Calculated properties

Within r2SCAN+U, Cr2 F6 In1 (space group No. 5) is found to have a number of electrons in occupied 2p states per F atom of 5.6 and a centre of gravity of the occupied F 2p states with respect to the top of the valence band of -6.04 eV.